1. InGaZnO₄ (amorphous, low density, 5.53 g/cm³), Ga atom (bonded to 4 O; 3.15 Å from the defect) at an O vacancy holding two H (charge +2; as one H on metal and a hydroxyl; the missing O was bonded to 2 In, 1 Ga and 1 Zn; nearest metals Ga at 1.7 Å, Zn at 2.0 Å, In at 2.6 Å, In at 2.9 Å and Ga at 3.1 Å): r2SCAN (remark: not checked against measurements; a learned potential made the glass; without the cell's charged background, about 0.2 eV higher per unit of positive charge; with the core hole its sign may differ) initial-state chemical shift of the Ga 1s binding energy from its mean in the defect-free film 0.52 eV, initial-state Ga 1s core-level binding energy shift relative to the same atom in the defect-free structure 0.19 eV